Calculated properties

We ran r²SCAN+rVV10 on tetragonal ZnInAlSe₄ (No. 82) and found that its calculated density is 4.92 g/cm^3, its formation energy with respect to competing phases is 1 meV/atom and its E_coh per atom is 3.55 eV/atom.
When a (110)-oriented surface of tetragonal ScBeSi (No. 109) is calculated with DFT (r2SCAN), the surface formation energy is 1.7 J m⁻².
We ran r²SCAN-D4 on CF₂BrI as modeled and found that its lattice energy is 42.0 kJ mol⁻¹ and its volume per mole is 73.7 cm³/mol.
When a neutral vacant oxygen site in orthorhombic Ag₂CrO₄ (No. 62) (O-rich) is calculated with r²SCAN+U, the formation energy E_f is 2.9 eV.
We ran DFT (r2SCAN) on tetragonal LaGaSi (No. 109) and found that its V/N is 22 Å³ per atom.
When SnS grown at 400 °C (anion share 1) with Na at a doping level of 10^18.6 cm⁻³ is calculated with r²SCAN (remark: an upper limit), the log₁₀ of the charge carried by compensating defects in e per cm³ is 12.
When SnSe grown at 490 °C (anion share 1) with Na at a doping level of 10^20.15 cm⁻³ is calculated with HSE (33% exact exchange) defect energies in mass action, the log₁₀(p/cm⁻³) is 20.15, the solid solubility as log10(atoms/cm³) is 19.58 and the solute supersaturation Δμ is 0.204 eV.
We ran DFT (r2SCAN) on hexagonal Zn₃(BO₃)(PO₄) (No. 174) and found that its calculated VBM–CBM gap is 3.8 eV.